Calculated properties

## gaseous AuF⁺, doublet, cation of: gold monofluoride
ωB97X-D3(BJ) results
Au-F internuclear distance: 1.893 Å